| Crystal | Space group | System | Functional | Effective PO phonon energy ħω_PO [meV] | AMSET input longitudinal modulus [GPa] |
|---|---|---|---|---|---|
| AgAlCd$_{2}$Se$_{4}$ | I$\bar{4}$2m | temperature: 300, carriers: holes, doping: 19 | DFT (r2SCAN) | 24 | 77 |